DFT results

Compound; Space group; Case; Functional; Result
orthorhombic cobalt nickel silicide (CoNiSi4); No. 59; Sb_{Si} (10-fold site), site fraction 1/16; GGA-PBEsol; "lattice constant a 3.816 angstrom; cell parameter along the b axis 5.378 angstrom; c-axis length 7.666 angstrom; average distance from the dopant site to its 10 nearest neighbors 2.634 angstrom; relative change in volume per atom 3.683 %"
tetragonal titanium vanadium oxide (TiVO4); No. 113; -; GGA-PBEsol; "lattice constant a 4.562 angstrom; c-axis length 5.771 angstrom; ρ 4.503 g/cm^3; mean NN distance 1.898 angstrom; average nearest-neighbor distance around V (CN = 6) 1.912 angstrom"
Al3As3N8; Pm; -; GGA-PBE; "lattice constant a 7.837 angstrom; cell parameter along the b axis 3.078 angstrom; c-axis length 7.910 angstrom"
Zr3CN2; I4/mmm; -; GGA-PBE; "lattice constant a 3.265 angstrom; c-axis length 13.92 angstrom"